PBE+D3(BJ)+SOC run on trigonal ordered Ga0.5Al0.5N [P3m1, trigonal], +2.25% biaxial strain in the (0001) plane, other dimensions held finished: calculated energy band gap = 2.44 eV
GLLB-SC run on monoclinic Al2 As3 In2 P1 [Cm, monoclinic], -2.4% uniaxial strain along [010], other dimensions held finished: calculated minimum direct band gap = 1.764 eV
PBEsol run on tetragonal Cr1 N1 [I4/mmm, tetragonal], +1% uniaxial strain along [001] finished: average transverse strain = -0.128 %
PBE run on rutile MgF2 [P42/mnm], +2% biaxial strain in the (001) plane finished: ε_zz (z normal to the (001) plane) = -1.124 %
PBEsol run on monoclinic C1 O2 [C2, monoclinic], -3% biaxial strain in the (001) plane finished: longest C–neighbour distance in the first coordination sphere = 1.412 Å, ε_zz (z normal to the (001) plane) = 2.111 %
PBE+D3(BJ) run on trigonal Ba1 K2 S2 [P-3m1, trigonal] finished: elastic modulus C33 = 36.27 GPa, elastic modulus C44 = 17.14 GPa, Poisson's ratio (Hill) = 0.283, longitudinal wave speed c_L in a polycrystal = 4.041 km s⁻¹, speed of sound (shear waves, polycrystal) = 2.225 km s⁻¹, Θ_D (elastic) = 231.3 K
PET-MAD-S 1.6 (machine-learned potential) run on hexagonal Na1 P1 Sr1 [P-62m, hexagonal], -0.5% biaxial strain in the (0001) plane (remark: without LO-TO splitting) finished: highest phonon wavenumber at q = 0 (without LO–TO splitting) = 255 1/cm
PBEsol run on InGaO3 [R32], +2% biaxial strain in the (0001) plane finished: calculated energy band gap = 1.34 eV; vs expt.: unstrained InGaO3 (β-Ga2O3 type, C2/m): band gap 3.3 eV (approximate)